compound & space group & functional & energy measured from that of the P-6m2 ordering with an unlike-pair fraction of 12% [meV/atom] \\
\hline
ordered W0.5Mo0.5N & P-3m1 & PET-OMAD-S (machine-learned potential) & -4.697 \\